DFT (LDA) predicts that LaIrSi3 (I4mm) has a DOS within ~0.4 eV of E_F of 0.318 states/eV per atom.
DFT (PBEsol) predicts that Sn2Ag3Li3 (Pmm2) (under -1% of biaxial strain in the (001) plane (on the ordered crystal's own axes)) has a DOS within ~0.4 eV of E_F of 0.269 states/eV per atom.